Formula & Space group & System & Theory & Result & measured \\
\hline
CaTi2O4-type MgAl₂O₄ & - & ε_[001] = +1%, uniaxial & r²SCAN+D3(BJ)-ATM & lowest optical phonon at the zone centre (negative if imaginary) 120.8 cm⁻¹; mean electronic relative permittivity 3.086; long-wavelength refractive index (mean over directions) 1.757 & unstrained MgAl2O4 (Fd-3m): electronic permittivity = 3 (from n squared), refractive index = 1.72 (mean index) \\
Ga₄AlP₂As₃ & #160 & under biaxial strain of +3% in the (0001) plane, other dimensions fixed & SevenNet-l3i5 (machine-learned potential) & lowest optical phonon at the zone centre (negative if imaginary) 47.32 cm⁻¹ & - \\
AgNCO & #11 & under uniaxial strain of -4.5% in the [100] direction, other dimensions fixed & rVV10 & lowest optical phonon at the zone centre (negative if imaginary) 36.19 cm⁻¹ & - \\
CsNaO2Cl & Cm & - & GGA-PBEsol & lowest optical phonon at the zone centre (negative if imaginary) 62.07 cm⁻¹ & - \\